| formula | system | theory | remark | ¹³C isotropic hyperfine parameter a_iso [MHz] | anisotropic ¹³C HFC A_aniso (A∥ = A_iso + 2A_aniso) [MHz] | Voronoi spin population of the atom [electrons] |
|---|---|---|---|---|---|---|
| 4H-SiC | Be at the Si position complexed with Mg at the Si position (BeSi–MgSi), 4H polytype, charge 0, spin 1, on the hexagonal site of Si and the hexagonal site of Si, about C1 symmetry, nucleus: C with 3 Si at 1.85 to 1.87 Å and 1 Mg at 2.13 Å, with the most spin, mean of 2 alike | PBEsol on HSE06 geometries | may be spin-contaminated | 10.8 | 14.9 | 0.332 |